Computed values

compound & space group & case & method & remark & result \\
\hline
Pb₂SmAl₃O₈ & #224 & H in an interstitial position & r²SCAN with HSE06 band edges & further charges may be stable; The perfect crystal gains by a distortion that a defect or a carrier set off in another calculation, so it is probably unstable at 0 K, and these numbers are for the undistorted form; 4f levels left out & (1−/1+) charge transition level above the VBM 2.89 eV; (1−/1+) charge transition level below the CBM 1.18 eV \\
bulk 2H-MoS₂ & - & Zn diffusing interstitially, charge state 0 & r2SCAN meta-GGA & this method missed its lab check & activation energy for migration in the (0 0 1) plane 0.96 eV \\
Sr2YAg5S6 & C2/m & Y on Sr's site, in the growth that favours it most & r²SCAN with HSE06 band edges & further charges may be stable & E_f(q = +1, E_F = E_VBM) -0.14 eV; E_f(q = 0, E_F = E_VBM) 2.12 eV \\
Ca₂Pd₃GaSi₄ & #115 & (112)-oriented surface, top layer PdSi, then Ca₂PdGaSi₂ & r2SCAN meta-GGA & - & workfunction 4.10 eV \\